Computed values

| crystal | symmetry | functional | result |
|---|---|---|---|
| ScCuAsP | #129 | r2SCAN+rVV10 | calculated band gap E_g 0.00 eV |
| LaAg2GaS4 | #121 | HSE06 | calculated direct band gap 1.48 eV; ρ_calc 5.27 g/cm3; energy relative to the most stable decomposition products 69 meV/atom |
| CaMgCd | #38 | r²SCAN | heat of formation -0.28 eV per atom |
| CrB-type HfAl | - | PBEsol | bulk resistivity at room temperature 28.2 uOhm cm |
| RbNbMoO6 | P2 | r²SCAN | heat of formation -2.47 eV per atom |
| half-Heusler ScPtSb | - | HSE06 | mean atomic volume 21.2 Å^3/atom |
| BaSn3 | #194 | phonons alone in PBEsol, at 300 K | electron mean free path at 300 K 6.2 nm |
| ZnAl2S4 | I-4 | HSE06 | calculated direct band gap 4.34 eV |
| CsAgHg3O4 | #111 | r²SCAN | magnetic moment 0.00 μB/atom |
| Ca2HfNF5 | #44 | HSE06 | calculated band gap E_g 4.46 eV |
| Sc2RhIr | Fm-3m | phonons alone in PBEsol, at 300 K | electron mean free path at 300 K 47.8 nm |
| AcGaF6 | #166 | r2SCAN+rVV10 | heat of formation -3.79 eV per atom |